DFT results

1. WO2 in P63/mmc, sheet, 3 layers: rev-vdW-DF2 mean nearest-neighbour distance 2.051 Å, distance between the outermost atomic planes 12.58 Å, average layer-to-layer distance 5.051 Å
2. ScCd3, (0001) surface slab, roughly 10 angstroms thick: HSEsol (remark: doubtful: this k-mesh is coarse for a metal) electron work function 4.15 eV
3. Cd2MgZnTe4 in No. 111: RPBE electron band mass 0.10 mₑ
4. ZrAlN2(10-10) surface in No. 164, film thickness 5.2 Å: PBE electronic density of states near the Fermi level (within about 0.2 eV) 0.503 states/eV per atom
5. InAl3N4 in Cm, neutral Al vacancy (site 1 of 3), 32-atom cell: HSE06 (remark: doubtful) calculated widest DOS gap near the Fermi level E_F 0.839 eV
6. Mn3As2(010) surface in No. 12, film thickness 6.9 Å: PBEsol electronic density of states near the Fermi level (within about 0.2 eV) 0.787 states/eV per atom, spin polarisation near the Fermi level -6.41 %, largest local magnetic moment (spin contribution) 3.086 μ_B
7. brookite TiO2(010) surface, film thickness 4.6 Å: HSE06 calculated direct gap E_g,dir 5.040 eV [observed: bulk TiO2 (brookite, Pbca): band gap = 3.1 eV]
8. ordered CuHg0.5Zn0.5(110) surface in No. 47, film thickness 8.6 Å: PBE electron work function 4.50 eV
9. BiSb3Se3Te3 in Cm, sheet, 2 layers: PBE+D3 energy of cleavage 0.39 J/m²
10. BiLuO3 in No. 156: PBE unit-cell parameter a 3.703 Å, c lattice constant 6.010 Å, D_calc 10.05 g/cm³, mean nearest-neighbour distance 2.296 Å, mean bond length at the Lu site for 7-fold coordination 2.350 Å
11. SnPb2Se2Te(100) surface in No. 71, film thickness 8.7 Å: WC (remark: doubtful: it includes the strain energy of another functional's geometry) surface energy per unit area 0.35 J/m²
12. NaAuF4 in No. 140, neutral missing F atom, supercell size: 24 atoms: PBE+D3 total magnetic moment per cell 0.999 μ_B, largest local magnetic moment (spin contribution) 0.500 μ_B
13. MoCr2Ge6 in C222, neutral Ge vacancy (next to 2 Cr, 5 Ge and 3 Mo), 36-atom cell, from the pure elements: MACE-MPA-0+D3(BJ) (machine-learned potential) energy of formation 0.49 eV
14. ordered PbS0.5Se0.5 in No. 166, neutral missing S atom, vs. pure elements, 28 atoms/cell: LDA energy of formation 2.29 eV
15. InAlP2 in P3m1, (11-20) surface, 18.0 Å film: LDA electron affinity χ 4.19 eV
16. Ga2AlSb3(11-20) surface in No. 156, film thickness 8.8 Å: PW91 (remark: doubtful: it includes the strain energy of another functional's geometry) surface energy per unit area 0.50 J/m²